DFT results

PBEsol run on Sr5Pb3F (Fmmm, No. 69), neutral Pb vacancy (V_Pb) (9-fold site), 36-atom cell, from the pure elements finished: defect formation enthalpy ΔH_f = 1.0 eV
r²SCAN run on Mo2Cr3Fe (R-3m, No. 166), neutral Cr vacancy (V_Cr), 24-atom cell, from the pure elements (remark: doubtful: it includes the strain energy of another functional's geometry) finished: defect formation enthalpy ΔH_f = 0.6 eV
SevenNet-l3i5 (machine-learned potential) run on TiPt4Se8Te2 (P3m1), neutral Cu interstitial, 45-atom cell, from the pure elements (remark: doubtful: it includes the strain energy of another functional's geometry) finished: defect formation enthalpy ΔH_f = 0.3 eV
HSE06 run on Ti3SnH (Pm-3m, No. 221), neutral H vacancy (V_H), 35-atom cell, from the pure elements (remark: doubtful: it includes the strain energy of another functional's geometry) finished: defect formation enthalpy ΔH_f = 1.1 eV
LDA run on In2Al5As6Sb (Cm, No. 8), neutral As vacancy (V_As) (site 1 of 6), 42-atom cell, from the pure elements (remark: doubtful: it includes the strain energy of another functional's geometry) finished: defect formation enthalpy ΔH_f = 4.2 eV
PBEsol run on InGa3Al2N6 (P2, No. 3), neutral antisite In on the Ga sublattice (In_Ga) (site 1 of 2), 24-atom cell, from the pure elements (remark: doubtful: it relaxed to a cell whose proportions differ from the given one's by over 8%) finished: defect formation enthalpy ΔH_f = 1.6 eV
r²SCAN run on Ba2PdZn3Ga4 (P-4m2), neutral Ga vacancy (site 2 of 3), 30-atom cell, from the pure elements finished: defect formation enthalpy ΔH_f = 0.9 eV
r2SCAN+D3(BJ)-ATM run on KC2N2I (C2/m, No. 12), neutral K vacancy (V_K), 24-atom cell, from the pure elements finished: defect formation enthalpy ΔH_f = 5.6 eV
PET-OMat-S (machine-learned potential) run on MgIn2SnO6 (R3, No. 146), neutral Sn vacancy (V_Sn), 40-atom cell, from the pure elements finished: defect formation enthalpy ΔH_f = 10.4 eV
SevenNet-l3i5 (machine-learned potential) run on CsCdN3O6 (R3, No. 146), neutral native N interstitial (N_i), 33-atom cell, from the pure elements finished: defect formation enthalpy ΔH_f = 1.2 eV
r²SCAN run on InNiSn (F-43m, No. 216), neutral antisite Sn on the In sublattice (Sn_In), 24-atom cell, from the pure elements finished: defect formation enthalpy ΔH_f = 0.2 eV
MACE-MPA-0 (machine-learned potential) run on Co8NiB2Si4 (I-42m, No. 121), neutral Co vacancy (V_Co), 30-atom cell, from the pure elements finished: defect formation enthalpy ΔH_f = 1.2 eV
HSE06 run on Sc3Rh2PdGa3 (P31m), neutral Ga vacancy, 27-atom cell, from the pure elements (remark: doubtful: it includes the strain energy of another functional's geometry) finished: defect formation enthalpy ΔH_f = 2.0 eV
optB88-vdW run on SrW4O12 (Im-3m, No. 229), neutral interstitial H (H_i), 34-atom cell, from the pure elements (remark: doubtful: it includes the strain energy of another functional's geometry) finished: defect formation enthalpy ΔH_f = 3.1 eV
LDA run on Cu7GaAl4 (P-1, No. 2), neutral Cu vacancy (V_Cu) (next to 5 Al, 6 Cu and 1 Ga), 24-atom cell, from the pure elements (remark: doubtful: it includes the strain energy of another functional's geometry) finished: defect formation enthalpy ΔH_f = 1.0 eV
PBEsol run on Cd7ZnS8 (Imm2), neutral Li interstitial, 32-atom cell, from the pure elements finished: defect formation enthalpy ΔH_f = -0.7 eV